We ran r2SCAN shifted to the HSE06 gap + spin-orbit coupling on AgBiSe2 (space group R-3m) and found that its refractive index at 589 nm (across c) is 4.62 and its refractive index at 589 nm (along c) is 3.92.
We ran r2SCAN+U+rVV10 on Mn2BrF3 (space group P-3m1) and found that its electron effective mass is 0.44 m_e.
When PtGeTe4 (space group C2/m) is calculated with r2SCAN+rVV10, the elastic constant (C46) is -14.0 GPa.
We ran DFT (r2SCAN) on Ag6ZnGa5 (space group C2/m) and found that its formation energy is 0.04 eV/atom.
When TiCo6Ge6 (space group P6/mmm) is calculated with DFT (r2SCAN), the states at the Fermi level is 0.40 per eV per atom.
When SmIrIn2 (space group Cmcm) is calculated with DFT (r2SCAN), the field gradient Vzz (In) is 9.09 ×10²¹ V/m², the field gradient's asymmetry (In) is 0.38, the quadrupole coupling size (In) is 170 MHz and the highest NQR line (In) is 28.0 MHz.
We ran r2SCAN+rVV10 on Cs2Hg3I8·H2O (space group Cm) and found that its elastic constant (C11) is 23.0 GPa, its elastic constant (C12) is 9.1 GPa, its elastic constant (C13) is 6.6 GPa, its elastic constant (C22) is 21.5 GPa, its elastic constant (C23) is 7.9 GPa and its elastic constant (C33) is 20.5 GPa.
We ran DFT (r2SCAN) on BaCaGe3 (space group Cmcm) and found that its states at the Fermi level is 0.37 per eV per atom.